Simulation summary

| compound | case | method | result |
|---|---|---|---|
| [SbCl(OH)$_{3}$]⁻ anion in water | singlet, see-saw structure | ωB97M-V/SMD//B3LYP-D4 with no outer waters | IAO-derived charge on the antimony atom 1.53 e; partial charge of the coordinated chlorine atom in the intrinsic atomic orbital basis -0.79 e; average OH ligand charge (IAO) -0.58 e; IAO charge on the most positive H 0.382 e |
| aqueous [SbCl(OH)2] | trigonal pyramidal, singlet | ωB97M-V/SMD//B3LYP-D4 with no outer waters | IAO-derived charge on the antimony atom 1.55 e; partial charge of the coordinated chlorine atom in the intrinsic atomic orbital basis -0.51 e; average OH ligand charge (IAO) -0.52 e; IAO charge on the most positive H 0.398 e |
| water-solvated [SbCl$_{2}$(OH)(H$_{2}$O)] complex | singlet, see-saw structure | ωB97M-V/SMD//B3LYP-D4 with no outer waters | IAO-derived charge on the antimony atom 1.43 e; mean IAO partial charge on the Cl ligands -0.51 e; sum of IAO atomic charges over the coordinated water molecule 0.11 e; intrinsic atomic orbital (IAO) charge of the hydroxo ligand -0.51 e; IAO charge on the most positive H 0.429 e |
| [Sb(OH)$_{4}$]⁻ anion in water | singlet, see-saw structure | ωB97M-V/SMD//B3LYP-D4 with no outer waters | IAO-derived charge on the antimony atom 1.53 e; average OH ligand charge (IAO) -0.63 e; IAO charge on the most positive H 0.380 e |